Zn at the (11-23)[1-100] symmetric tilt boundary in hexagonal close-packed Ru, substitutional (Ru replaced), solute loading 1.21 atoms per nm² by LAK + Landauer transport (remark: the same calculation in r2SCAN missed its lab check on pure metals' clean boundaries; may not be converged) => specific resistance added to the clean boundary's -0.003 fΩ m², specific resistance 0.654 fΩ m², mean electron reflection probability 53.3 %, Landauer conductance per area 0.8162 ×10¹⁵ S/m²
O at the Σ11 (113)[1-10] STGB in fcc Cu, interstitial impurity, 3.14 impurity atoms per nm² by r2SCAN + Landauer transport (remark: this method missed its lab check on pure metals' clean boundaries; may not be converged) => specific resistance added to the clean boundary's 0.298 fΩ m², specific resistance 0.363 fΩ m², mean electron reflection probability 29.2 %, Landauer conductance per area 0.8025 ×10¹⁵ S/m²
bcc Mo bicrystal with an asymmetric Σ17 61.9° boundary, (1 -5 5)/(-7 -1 1), containing interstitial C, number 54 of 64 candidate sites, most stable first, ranked by a machine-learned force field, solute areal density 0.71 nm⁻² by LAK + Landauer transport (remark: the same calculation in r2SCAN missed its lab check on pure metals' clean boundaries) => specific resistance added to the clean boundary's 0.020 fΩ m², specific resistance 1.04 fΩ m², mean electron reflection probability (incident from the (1 -5 5) grain) 53.5 %, mean electron reflection probability (incident from the (-7 -1 1) grain) 56.2 %, Landauer conductance per area 0.5254 ×10¹⁵ S/m²
O interstitial at the Σ9 (221)[1-10] symmetric tilt GB of NiAl (CsCl structure), solute coverage 1.35 atoms/nm² by LAK + Landauer transport (remark: the same calculation in r2SCAN missed its lab check on pure metals' clean boundaries; a lower structure may exist; may not be converged) => specific resistance added to the clean boundary's 0.050 fΩ m², specific resistance 1.23 fΩ m², mean electron reflection probability 56.6 %, Landauer conductance per area 0.4597 ×10¹⁵ S/m²
Cu substituting for Ru at the Σ3 (111)[1-10] symmetric tilt grain boundary in CsCl-type RuAl, 6.49 solute atoms per nm² by PBEsol + Landauer transport (remark: the same calculation in r2SCAN missed its lab check on pure metals' clean boundaries; the solute hardly binds there; the solute's site lies off the boundary plane; may not be converged) => specific resistance added to the clean boundary's -0.34 fΩ m², specific resistance 1.15 fΩ m², mean electron reflection probability 61.6 %, Landauer conductance per area 0.5333 ×10¹⁵ S/m²
Ti_Si substitution at the Σ11 (113)[1-10] STGB in CaF2-type CoSi2, solute coverage 2.13 atoms/nm² by LAK + Landauer transport (remark: the same calculation in r2SCAN missed its lab check on pure metals' clean boundaries; may not be converged) => specific resistance added to the clean boundary's 0.72 fΩ m², specific resistance 2.79 fΩ m², mean electron reflection probability 68.9 %, Landauer conductance per area 0.2474 ×10¹⁵ S/m²